| Compound | Symmetry | Functional | Result |
|---|---|---|---|
| Ba2TaNbO6 | Fm-3m | r2SCAN meta-GGA | bulk modulus 182 GPa |
| Cu₃Au₆Zn₂ | P-1, no. 2 | r2SCAN meta-GGA | n(Cu 3d) per atom summed over filled states 9.8; centre of gravity of the occupied Cu 3d states with respect to the Fermi energy -2.62 eV; n(Au 5d) per atom summed over filled states 9.8; centre of gravity of the occupied Au 5d states with respect to the Fermi energy -4.80 eV; n(Zn 3d) per atom summed over filled states 10; centre of gravity of the occupied Zn 3d states with respect to the Fermi energy -7.73 eV |
| K₂CuCl₃ | Pnma, no. 62 | r2SCAN+rVV10 | average Bader charge of K 0.85 e; average Bader charge of Cu 0.60 e; average Bader charge of Cl -0.76 e |
| Li₅GaS₄ | P2₁/m, no. 11 | r2SCAN shifted to the HSE06 gap | absorption threshold for vertical transitions at α = 1 μm⁻¹ 4.21 eV; theoretical excess of the optical onset over the energy gap 0.26 eV; absorption threshold for vertical transitions at α = 10 μm⁻¹ 4.95 eV; linear absorption coefficient (direct transitions, 589 nm) 0.00 per μm; ideal solar conversion efficiency of a 0.5 micron thick PV cell without phonon-assisted absorption 0.0 % |